{"compound": "orthorhombic Sr₄Ca₃Sn₃N₂", "space_group": "Cmmm", "method": "DFT-r2SCAN", "ΔE_f [eV/atom]": -0.8}
{"compound": "cubic MgNi₄In", "space_group": "F4̄3m", "method": "DFT-r2SCAN", "interband imaginary permittivity ε″ at 3 eV": 6.7, "interband imaginary permittivity ε″ at 5 eV": 5.9}
{"compound": "monoclinic Ba₃Rh₂Sn₄", "space_group": "C2/m", "method": "DFT-r2SCAN", "theoretical VBM–CBM gap [eV]": 0.0}
{"compound": "triclinic KWF₆", "space_group": "P1̄", "method": "r2SCAN+U", "ΔE_f [eV/atom]": -2.9, "observed": "KWF6 (phase not stated): formation enthalpy -2224 kJ/mol (single crystal)"}
{"compound": "monoclinic Ni₂CoSe₆", "space_group": "C2/m", "method": "r2SCAN+rVV10", "magnetization M [μB per atom]": 0.0}
{"compound": "C7H8ClNO", "space_group": "P21/c", "method": "r2SCAN+rVV10", "EFG V_zz (O) [×10²¹ V/m²]": -18.0, "η of the EFG at O": 0.33, "magnitude of the O quadrupole coupling constant [MHz]": 11.1, "highest ν_NQR(O) [MHz]": 3.27, "EFG V_zz (N) [×10²¹ V/m²]": 1.83, "η of the EFG at N": 0.85}
{"compound": "La5Pb3I", "space_group": "P63/mcm", "method": "DFT-r2SCAN", "C11 [GPa]": 100, "C12 [GPa]": 36.9, "C13 [GPa]": 29.3, "C33 [GPa]": 67.2, "C44 [GPa]": 27.9}
{"compound": "rhombohedral Ca₂Cu₁₅Zn₂", "space_group": "R3̄m", "method": "DFT-r2SCAN", "theoretical VBM–CBM gap [eV]": 0.0}
{"compound": "rhombohedral NH₄NaS", "space_group": "R3̄m", "method": "DFT-HSE06", "theoretical E_g (direct) [eV]": 4.32, "bandgap calculated with spin–orbit coupling (SOC) [eV]": 4.12}
{"compound": "hexagonal ZrRhSn", "space_group": "P6̄2c", "method": "DFT-r2SCAN", "EFG V_zz (Zr) [×10²¹ V/m²]": -4.23, "η of the EFG at Zr": 0.90, "magnitude of the Zr quadrupole coupling constant [MHz]": 18.0, "highest ν_NQR(Zr) [MHz]": 4.85, "EFG V_zz (Sn) [×10²¹ V/m²]": -6.19, "η of the EFG at Sn": 0.85}
{"compound": "MgHf5", "space_group": "P-62m", "method": "DFT-r2SCAN", "PDOS(E_F) of hafnium 5d orbitals per eV per atom of Hf": 0.67}
{"compound": "trigonal Sr₂LaSb₂", "space_group": "P3̄m1", "method": "r2SCAN+rVV10", "E_F-referenced center of mass of the occupied Sb 5p partial DOS [eV]": -2.45}
{"compound": "BaYON", "space_group": "Pca21", "method": "DFT-r2SCAN", "electron effective mass m* [m_0]": 0.44}
{"compound": "tetragonal Pd₂TiSb", "space_group": "P4/mmm", "method": "DFT-r2SCAN", "shortest Pd–Pd distance [Å]": 2.84, "d_NN(Ti–Sb) [Å]": 2.84}
{"compound": "tetragonal CrGeSbO₆", "space_group": "P4₂nm", "method": "DFT-HSE06", "theoretical VBM–CBM gap [eV]": 3.8}
{"compound": "Ca4AlSi3", "space_group": "Pmm2", "method": "DFT-r2SCAN", "intensity reflection coefficient at 450 nm [%]": 42, "intensity reflection coefficient at 550 nm [%]": 42, "intensity reflection coefficient at 633 nm [%]": 39, "intensity reflection coefficient at 650 nm [%]": 39}